Computed values

a-In-Ga-Zn-O (In:Ga:Zn = 2:1:3) containing an H_i defect was studied in DD-PBE0 (remark: a learned potential made the glass; not checked against measurements; in r2SCAN it would probably ionise first at some sites), where its standard deviation over sites of the lowest single-hop barrier (charge -1, H moves among the metals) equals 0.27 eV.

hydrogen interstitial (H_i) in amorphous In-Zn oxide with In:Zn = 1:2 was studied in HSE06 (relaxed in HSE06) (remark: a learned potential made the glass; not checked against measurements; in r2SCAN it would probably ionise first at some sites; a larger cell would probably lower r2SCAN's barrier at some sites), where its standard deviation over sites of the lowest single-hop barrier (charge -1, H moves among the metals) equals 0.36 eV.

Within r²SCAN, an O vacancy holding two H in amorphous In-Ga-Zn oxide (In:Ga:Zn = 3:1:1) (remark: a learned potential made the glass; not checked against measurements) is found to have a standard deviation over sites of the lowest single-hop barrier (charge 0, H moves among the metals) of 0.34 eV and a standard deviation over sites of the lowest single-hop barrier (charge 0, from two H on metals to one H on metal and a hydroxyl) of 0.34 eV.

V_O filled by one H in amorphous InGaZnO4 (cooling rate = 270 K/ps) was studied in r²SCAN (remark: a learned potential made the glass; not checked against measurements; in r2SCAN it would probably ionise first at some sites), where its standard deviation over sites of the lowest single-hop barrier (charge +1, from H on metal to a hydroxyl) equals 0.25 eV and its standard deviation over sites of the lowest single-hop barrier (charge +1, H moves among the metals) equals 0.58 eV.

Within HISS, oxygen vacancy in amorphous In2O3 (remark: a learned potential made the glass; not checked against measurements) is found to have a standard deviation over sites of the lowest single-hop barrier (charge +2, the vacancy moves) of 0.35 eV.